DFT results

- AlHfMg2B8 [P6/mmm, hexagonal], spin-orbit: if heavy: the Boltzmann equation for a metal (r2SCAN, scaled by Ziman's formula, with PBEsol's spin-orbit correction) ρph(77 K) from Ziman's formula (r2SCAN, with any SOC correction) 0.32 uOhm cm
- ordered PtTe0.25Se0.75 [Cm, monoclinic], spin-orbit: if heavy: the Boltzmann equation for a metal (r2SCAN, scaled by Ziman's formula, with PBEsol's spin-orbit correction) ρph(77 K) from Ziman's formula (r2SCAN, with any SOC correction) 5.21 uOhm cm
- Ag2Pd2Lu [C2/m, monoclinic], spin-orbit: if heavy: the Boltzmann equation for a metal (r2SCAN, scaled by Ziman's formula, with PBEsol's spin-orbit correction) ρph(77 K) from Ziman's formula (r2SCAN, with any SOC correction) 2.12 uOhm cm
- TiHfN [Cmmm, orthorhombic], spin-orbit: if heavy: the Boltzmann equation for a metal (r2SCAN, scaled by Ziman's formula, with PBEsol's spin-orbit correction) ρph(77 K) from Ziman's formula (r2SCAN, with any SOC correction) 3.18 uOhm cm